| Formula | System | Functional | Remark | Quadrupole coupling C_Q of ⁷¹Ga [MHz] | Field-gradient asymmetry η |
|---|---|---|---|---|---|
| amorphous indium-gallium oxide (1:5 In:Ga) | Ga atom (with a share of the trapped electrons; neighbours O at 1.84, 1.86 and 1.87 Å; nearest metal In at 2.58 Å; 1.82 Å from the defect) at an O vacancy holding one H (charge -1; as H on metal; the missing O was bonded to 1 In and 2 Ga; nearest metals Ga at 1.8 Å, In at 2.1 Å, Ga at 2.1 Å, Ga at 3.4 Å and Ga at 3.6 Å) | LAK on r2SCAN geometries | such values missed their lab check; a learned potential made the glass; metals trap two of the electrons, and in HSE06 such forms are almost never as stable as charge +1 | 20.5 | 0.65 |